Task: estimate the r2SCAN+rVV10 result for a surface O atom (bonded to H and Al, and to C of the adsorbate; 1.4 Å below the adsorbate-free surface's top heavy atom) beside intact adsorbed CH2 on amorphous Al2O3 with 7.2 OH per nm² (coverage 0.90 per nm²) (remark: one small patch, and a learned potential made the glass; the surface is metastable, as it has a lower form; at best metastable, as a reacted form is lower; a bond of the surface opens).
Answer: O–H bond length 0.96 Å, O–Al bond length 2.19 Å and interatomic distance of the O-C bond (substrate to adsorbate) 1.50 Å

Q: What does r2SCAN+rVV10 give for a surface O atom (bonded to H and Si, and to Hf of the adsorbate; donating an H bond to O; level with the adsorbate-free surface's top heavy atom) beside the adsorbed product of the step O-HfCl3* + H2 → O-HfHCl2* + HCl (earlier: HfCl4 binds at O-H and loses Cl as HCl) on α-cristobalite SiO<sub>2</sub>(101) surface with 4.9 single silanol groups per nm² (surface coverage 0.61 nm⁻²) (remark: the product may have lower forms)?
A: The O–H bond length is 0.98 Å, the O–Si bond length is 1.67 Å, the interatomic distance of the O-Hf bond (substrate to adsorbate) is 2.30 Å and the H···O distance as donor D in D–H···O is 2.18 Å.